First-principles data

r2SCAN predicts that Zr2Cu2Ga (No. 127) has a computed band gap of 0.00 eV. r2SCAN gives Ba2LaAg6 (P6/mmm) a hyperbolic bandwidth of 0.00 eV and a ⟨ε2^inter⟩ (800–2500 nm) of 26. r2SCAN predicts that Cs2Al2O3F2 (C2/m) has an energy above hull (E_hull) of 0.0 meV atom⁻¹, an E_coh of 5.22 eV/atom and a ρ of 4.04 g/cm3. r2SCAN predicts that Ti7Bi3 (No. 12) has a minimum titanium–bismuth bond distance d_min of 2.87 Å and a shortest Ti–Ti distance of 2.87 Å. HSE06 predicts that KNa2GdI6 (No. 5) has a computed Eg^dir of 4.27 eV and a bandgap calculated with spin–orbit coupling (SOC) of 3.65 eV. r2SCAN+U shifted to the HSE06 gap gives RbNa2TiF6 (No. 58) a direct absorption edge (α = 1 μm⁻¹) of 7.98 eV, a computed onset energy in excess of the band gap Eg of 4.75 eV, a direct absorption edge (α = 10 μm⁻¹) of 8.09 eV, a direct optical absorption coefficient α at λ = 589 nm of 0.00 per μm and a limiting efficiency of a 0.5-micrometre-thick solar cell based on the direct absorption spectrum of 0.1 %. r2SCAN gives Pt4AgAu4 (No. 139) an interband contribution to ε2 at 3 eV of 11 and an interband contribution to ε2 at 5 eV of 5.2. r2SCAN+rVV10 predicts that La5P4S (No. 139) has a S 3p-band center vs. EF (occupied states) of -4.32 eV.